Calculated properties

[PBE] monoclinic Ag2CO3, +1.2% shear deformation between [100] and [010]: average nearest-neighbor distance ⟨dNN⟩ = 1.604 Å, smallest first-neighbour distance of oxygen = 1.295 Å, longest O bond length in the first coordination shell = 1.313 Å
[PBEsol] Al2CuCo2Rh [P-4m2]: net magnetization = 0.55 μB/atom
[PET-OMat-S (machine-learned potential)] ZrErC4 [Pmmm]: G_VRH = 49.25 GPa, VRH-averaged elastic modulus E = 133.8 GPa, Hill-averaged Poisson ratio = 0.359, vL (polycrystal) = 5.247 km/s, aggregate shear-wave velocity VS = 2.461 km/s, elastic Debye temperature θD = 377.4 K
[SCAN] low quartz (SiO2) (remark: doubtful: it includes the strain energy of another functional's geometry): E − E(I-4m2) = -48.98 meV per atom
[PBEsol] ZnGeN2 [R3m], +1% uniaxial strain along [0001]: average transverse strain = -0.196 %
[PBE] ordered In0.5Al0.5P0.5Sb0.5 [P-4m2], [100] axis strained uniaxially by -2% (remark: doubtful: so small a gap may close between the k-points): theoretical energy gap = 0.09 eV
[rVV10] ZnCuO2 [P21/m]: mean distance d_avg of the 4 nearest atoms from the Cu site = 1.980 Å
[HSE06@PBE] ZrSi5N8 [I-4]: theoretical energy gap = 4.73 eV